Calculated properties

otherwise H-terminated Si(110), reaction PH3(g) → PH2* + H* (dissociative adsorption) at two bonded surface atoms (bare Si and bare Si), lateral cell area of 1.25 nm² by RPBE//r²SCAN+rVV10 (remark: not checked against measurements) => E_ads of the unreacted molecule (negative = bound) -0.47 eV, energy of reaction, from isolated reactants to product -1.73 eV
HCOOH* → CHOH* + O* on EtCp-precovered Ru(0001) (1.9 EtCp/nm²), lateral cell area: 1.59 nm² by optB88-vdW//rev-vdW-DF2 (remark: the same calculation in rev-vdW-DF2 missed its lab check on clean surfaces' barriers; an adsorbed state may be short-lived) => reverse activation energy relative to the separately adsorbed products 1.19 eV
bare amorphous InGaZnO4, surface O atom (bonded to Ga, and to C of the adsorbate; 0.4 Å above the adsorbate-free surface's top heavy atom) beside intact adsorbed CoCp(CO)2, coverage 0.86 per nm² by HSE06 ΔSCF on r²SCAN+rVV10 geometries (remark: its lab check passed, but had no case like this; one small patch, and a learned potential made the glass; a bond of the surface opens) => BE(O 1s) relative to E_vac of the surface prior to adsorption (single-line experimental calibration) 537.44 eV, O 1s CLS relative to the substrate component 1.40 eV
gaseous GeBr3, name: tribromogermyl radical by ωB97M-V without VV10//ωB97X-D3(BJ) (remark: not checked against measurements) => average static electronic dipole polarizability 15.0 Å^3
O vacancy near the interface of SiO2 on Si0.5Ge0.5(001) strained to Si, site with bonds to 2 Si in the amorphous SiO2 layer, 4.5 Å from interface 2, EF at the top of the Si0.5Ge0.5 valence band, with respect to O2 molecules by r2SCAN (remark: one site in one model; not converged with the cell's size; not checked against measurements) => formation energy (q = +2) 9.14 eV
α-quartz GeO2, nitrogen incorporated on the oxygen sublattice, charge 0, spin 1/2, about C1 symmetry, nucleus: N with 2 Ge at 1.82 to 1.83 Å, part of the defect and with the most spin by r²SCAN on HSE06 geometries => atomic spin population (Voronoi partitioning) 0.913 electrons
CaSi2 in R-3m, no. 166, substitutional Ca (Ca_Si) in the off-centre configuration, Si 6c site with nearest-neighbor Si at 2.38 Å by PBEsol + defect scattering theory (remark: not checked against measurements; a host atom left its site as it relaxed) => orientationally averaged specific residual resistivity (dilute limit) 77.6 μΩ cm per at.%
(111) face of silicon capped with hydrogen atoms, reaction H* + H* → H2(g) (recombinative desorption) at two neighbouring top atoms (Ge-H and Ge-H), lateral cell area of 1.15 nm² by rev-vdW-DF2//r²SCAN+rVV10 (remark: not checked against measurements) => energy of reaction to the separated products 1.66 eV, E_rxn, adsorbed final state, no desorption 1.60 eV, desorption energy E_des (gaseous product) 0.07 eV